Computed values

LaCuZnAs2 (lanthanum copper zinc arsenide) (P3m1, trigonal) was studied in r2SCAN shifted to the HSE06 gap, where its calculated blueshift of the absorption onset from the bandgap equals 0.76 eV, its direct absorption onset at α = 10 μm⁻¹ equals 1.57 eV, its direct optical absorption coefficient α at λ = 589 nm equals 46 per μm and its ideal PCE at 0.5 μm absorber thickness (direct transitions only) equals 7.2 %.

the Fe-Co-Rh compound Fe3CoRh12 (P4/mmm, tetragonal) was studied in r2SCAN, where its Fermi-level density of states equals 0.79 per eV per atom.

KTlTeSe4 (Cm, monoclinic) was studied in r2SCAN+rVV10, where its calculated VBM–CBM gap equals 0.81 eV.

SmTbNBr3 (C2/m, monoclinic) was studied in r2SCAN+rVV10, where its effective electron mass in the b direction equals 0.83 m₀, its electron effective mass at 14° from the a axis equals 1.4 m₀ and its electron effective mass in a direction tilted 14 degrees from the perpendicular to the ab plane equals 3.9 m₀.

Within r2SCAN+rVV10, C10H10Cd2N4O10 (P21/c) is found to have an E_form of -0.72 eV per atom.

Rb2CeBr4Cl2 (C2/m, monoclinic) was studied in r2SCAN+rVV10, where its calculated VBM–CBM gap equals 1.45 eV.

Within r2SCAN, HfAs2 (hafnium arsenide) (Pnma, orthorhombic) is found to have an average interband contribution to Im(ε) in the 800–2500 nm range of 28.

Sc2Pt4GaSi3 (scandium platinum gallium silicide) (P-4m2, tetragonal) was studied in r2SCAN, where its ⟨q_Bader⟩(Sc) equals 1.68 e, its ⟨q_Bader⟩(Pt) equals -1.68 e, its ⟨q_Bader⟩(Ga) equals 0.66 e and its ⟨q_Bader⟩(Si) equals 0.90 e.